{"formula": "AgPSe4", "sg": "P-1", "xc": "r²SCAN+rVV10", "elastic constant C24 [GPa]": 6.0, "elastic constant C25 [GPa]": -7.0, "elastic constant C26 [GPa]": -6.8, "elastic constant C34 [GPa]": 5.2, "elastic constant C35 [GPa]": -8.8, "elastic constant C36 [GPa]": -10.0}
{"formula": "La6As2PS3", "sg": "C2/m, no. 12", "xc": "r²SCAN+rVV10", "Fermi-level density of states [per eV per atom]": 0.36}
{"formula": "C7H14N4O3", "sg": "P-1, no. 2", "xc": "r²SCAN+rVV10", "hole effective mass along a direction 3° from [101] [m0]": 3.8, "hole effective mass along a direction 7° from [110] [m0]": 29, "hole effective mass along a direction 9° from [011] [m0]": 36}
{"formula": "Tl3RuO7", "sg": "Pbam", "xc": "DFT-r2SCAN", "average net Bader charge per Tl atom [e]": 1.63, "average net Bader charge per Ru atom [e]": 2.19, "average net Bader charge per O atom [e]": -1.01}
{"formula": "BaSr2Al2", "sg": "Cmc2_1, no. 36", "xc": "r²SCAN+rVV10", "mean Ba Bader volume [Å^3]": 40.1, "mean Sr Bader volume [Å^3]": 36.7, "mean Al Bader volume [Å^3]": 43.7}
{"formula": "NaIr(SO4)2", "sg": "C2/m, no. 12", "xc": "DFT-r2SCAN", "EFG Vzz (Na) [×10²¹ V/m²]": -1.04, "electric field gradient asymmetry η at the sodium nucleus": 0.58, "abs(CQ) for Na [MHz]": 2.61, "position of the highest-frequency peak in the sodium NQR spectrum [MHz]": 1.38, "EFG Vzz (S) [×10²¹ V/m²]": -3.28, "electric field gradient asymmetry η at the sulfur nucleus": 0.21}
{"formula": "C14H26N2O10", "sg": "P1", "xc": "r²SCAN+rVV10", "elastic constant C24 [GPa]": 0.4, "elastic constant C25 [GPa]": 0.8, "elastic constant C26 [GPa]": -2.0, "elastic constant C34 [GPa]": 13.0, "elastic constant C35 [GPa]": -4.6, "elastic constant C36 [GPa]": 1.6}
{"formula": "NaLi2RhH6", "sg": "P-3m1, no. 164", "xc": "DFT-r2SCAN", "mh (∥ ab) [m0]": 2.5, "mh* (∥ c) [m0]": 28}